DFT results

r2SCAN+rVV10 gives antipolar orthorhombic (Pbca) Hf0.5Zr0.5O2 with Ti on 12.5% of the cation sites (clamped to the polar phase's (001) plane at 0% biaxial strain, in its own lowest orientation, one quasi-random Hf14Zr14Ti4O64 cell) (remark: not checked against measurements) a smallest pseudocubic lattice constant of 4.971 Å, an intermediate-length cell edge in the pseudocubic setting of 4.996 Å and a longest pseudocubic lattice constant of 5.236 Å.
hybrid DFT (HSE06) gives a C vacancy with added 3 H near the interface of nitrided SiO2 on the polar faces of 4H-SiC (3.8 Å into the 4H-SiC from interface 1, the Si face, (0001), of 4H-SiC against nitrided SiO2) (remark: one site in one model; this method missed its lab check) an a<sub>iso</sub> (29Si, atom with the most spin, q = +2) of -235.3 MHz.
PBEsol on HSE06 geometries predicts that Al on Zr's site next to Ti on Hf's site in HfZrO4 [Pc] (polar orthorhombic phase, Hf and Zr in alternate (001) planes, charge -2, spin 1/2, about C1 symmetry, nucleus: Zr with 7 O at 2.05 to 2.23 Å, 3.4 Å from the atom with the most spin) (remark: not checked against measurements) has a C<sub>Q</sub>(⁹¹Zr) of -18.5 MHz.
HSE06 on r2SCAN+rVV10 geometries predicts that Mo-site-doped 2H-MoTe<sub>2</sub> (P63/mmc) with an atomic ratio W/(Mo + W) of 4.17% (5.4×10²⁰ cm⁻³) (periodically doped bulk layered solid, neutral dopants, cell held at the pristine r2SCAN+rVV10 size and shape, no spin-orbit interaction) (remark: not checked against measurements) has a CB velocity ratio (doped/undoped, corrected for zone folding, at the E<sub>F</sub> expected for 1 e⁻ per dopant) of 1, a spectral weight of the unfolded conduction band at the hypothetical E<sub>F</sub> for n = N<sub>dopant</sub> of 99 %, a W-projected weight of the conduction band at the E<sub>F</sub> expected for one electron per dopant of 1.8 % and a pre-doping CB weight on the replaced atom at E<sub>F</sub> for 1 e⁻ per dopant of 3.1 %.
r2SCAN+rVV10 predicts that polar orthorhombic (Pca21) ZrO2 with Al on 3.12% of the cation sites and Cl on 1.56% of the anion sites (stress-free, one quasi-random Zr31AlO63Cl cell, single domain, axis 1 the long one and 3 along the polarization as counted from fluorite) (remark: not checked against measurements) has a second-order elastic constant C11 of 339 GPa, a second-order elastic constant C22 of 378 GPa, a second-order elastic constant C33 of 370 GPa, a second-order elastic constant C23 of 123 GPa, a second-order elastic constant C13 of 96 GPa and a second-order elastic constant C12 of 131 GPa.
RPBE-D3//r2SCAN+rVV10 gives CF<sub>2</sub> on fluorinated r-GeO<sub>2</sub>(110) with terminal and bridging F densities of 5.6 and 5.6 nm⁻² (coverage 0.93 per nm², reacted: CF3 (with F from the surface, on Ge)) (remark: not checked against measurements; depends on the slab's thickness; other products may be lower) an energy of reactive adsorption from the gas phase, negative for exothermic adsorption of -1.02 eV.
hybrid DFT (HSE06) predicts that Ta on Hf's site next to Zr on Hf's site in HfO2 [Pca21] (charge -1, spin 1, about C1 symmetry, nucleus: Zr with 7 O at 2.06 to 2.32 Å, part of the defect, 3.34 Å from the atom with the most spin) (remark: not checked against measurements; the electron may be partly the host's own) has a C<sub>Q</sub>(⁹¹Zr) of 17.7 MHz and a quadrupolar asymmetry parameter η<sub>Q</sub> of 0.63.
r2SCAN with semicore states gives an In atom (bonded to 5 O at 2.02 to 2.35 Å) in a-In–Ga–Zn–O with cation ratio In:Ga:Zn = 1:2:1 (defect-free, melt-quenched sample 6) (remark: such values missed their lab check, which had only other elements; a learned potential made the glass) a C_Q(¹¹⁵In) of 193 MHz.